Within DFT-HSE06, Nᵢ in diamond-cubic Ge (space group Fd3̄m, no. 227) is found to have a d_NN(N–Ge) at q = -1 of 1.76 Å.